Simulation summary

Within DD-PBE0 on HSE06 geometries, the vacancy–As complex (V_Si–As_Si) in Si (silicon) (charge 0, spin 1/2, about Cs symmetry, nucleus: Si with 3 Si at 2.36 to 2.49 Å, 3.66 Å from the atom with the most spin, mean of 2 alike) (remark: the isotropic part lacks core polarization) is found to have a Si-29 contact hyperfine constant of -29.0 MHz and an axial spin-dipolar term b of the ²⁹Si A-tensor (A∥ = a_iso + 2b) of -1.92 MHz.
The vacancy–P complex (V_C–P_Si) in 4H-silicon carbide (space group No. 186) (4H polytype, charge +2, spin 1/2, on the quasi-cubic site of C and the quasi-cubic site of Si, about C3v symmetry, nucleus: Si with 3 C at 1.85 to 1.86 Å, 3.25 Å from the atom with the most spin, mean of 3 alike) was studied in DFT-HSE06 (remark: the isotropic part lacks core polarization), where its Si-29 contact hyperfine constant equals -42.3 MHz and its axial spin-dipolar term b of the ²⁹Si A-tensor (A∥ = a_iso + 2b) equals -7.31 MHz.
Within DFT-HSE06, the vacancy–Ge complex (V_N–Ge_Si) in β-silicon nitride (space group No. 176) (charge 0, spin 1/2, on the N site with 3 Si at a mean 1.73 Å, about Cs symmetry, nucleus: Si with 3 N at 1.72 to 1.74 Å, with the most spin) (remark: the isotropic part lacks core polarization) is found to have a Si-29 contact hyperfine constant of -544 MHz and an axial spin-dipolar term b of the ²⁹Si A-tensor (A∥ = a_iso + 2b) of -35.9 MHz.
Al on Si's site next to F on O's site in α-quartz SiO2 (space group P3221) (charge +1, spin 1/2, about C1 symmetry, nucleus: Si with 4 O at 1.60 to 1.63 Å, 3.65 Å from the atom with the most spin) was studied in DD-PBE0 on HSE06 geometries (remark: HSE06, which gave the structure, may spread the hole too far; the isotropic part lacks core polarization), where its Si-29 contact hyperfine constant equals 12.5 MHz and its axial spin-dipolar term b of the ²⁹Si A-tensor (A∥ = a_iso + 2b) equals -0.39 MHz.
N-site C (C_N) in sinoite (disilicon dinitride oxide) (charge 0, spin 1/2, about C1 symmetry, nucleus: Si with 1 O at 1.63 Å, 2 N at 1.72 to 1.73 Å and 1 C at 1.80 Å, 1.8 Å from the atom with the most spin, mean of 2 alike) was studied in r2SCAN on HSE06 geometries (remark: the isotropic part lacks core polarization), where its Si-29 contact hyperfine constant equals 37.9 MHz and its axial spin-dipolar term b of the ²⁹Si A-tensor (A∥ = a_iso + 2b) equals -1.11 MHz.
Within PBEsol on HSE06 geometries, the vacancy–Si complex (V_Ga–Si_Ga) in GaN (gallium(III) nitride) (charge +1, spin 3/2, about C1 symmetry, nucleus: Si with 4 N at 1.71 to 1.81 Å, part of the defect, 5.15 Å from the atom with the most spin) (remark: a state with opposed spins is lower; the ground state is unsure; the isotropic part lacks core polarization) is found to have a Si-29 contact hyperfine constant of 2.37 MHz and an axial spin-dipolar term b of the ²⁹Si A-tensor (A∥ = a_iso + 2b) of -0.11 MHz.